Simulation summary

LDA run on Al4S4TeSe (space group No. 8) (remark: doubtful: it includes the strain energy of another functional's geometry) finished: ΔHf = -0.99 eV/atom
PBE0 run on Rb2GeBr3Cl2I (space group No. 8), Cm order with 60% unlike pairs finished: calculated VBM–CBM gap = 2.26 eV
HSE06 run on Sb2InSn (space group No. 123), -3% biaxial strain in the (001) plane finished: ⟨σ∥⟩ (tension positive) = -5.904 GPa
r2SCAN run on Zr3Si3N8 (space group R3) finished: atomic volume = 11.8 A^3/atom
r2SCAN run on Ti4FeCo3 (space group No. 139), I4/mmm order with 50% unlike pairs finished: net spin moment = 0.35 μB per atom
PBEsol run on TlKIn2O2 (space group No. 8), at 4 GPa finished: atomic volume = 19.3 A^3/atom
HSE06+D3(BJ) run on C6H8N2O3 (space group C2/c) finished: calculated minimum direct energy gap = 4.551 eV
revM06 run on NiAs-type baria (space group No. 194), -1.6% biaxial strain in the (11-20) plane finished: threshold energy for strong absorption (10 per micrometer) = 6.278 eV, power reflection coefficient at 589 nm = 9.826 %, n(589 nm) = 1.913, extinction coefficient at 589 nm = 0.000, n(193 nm) = 2.359, extinction coefficient at 193 nm = 0.162 [lab value: unstrained BaO (Fm-3m): refractive index 1.883 (long-wavelength limit, n infinity)]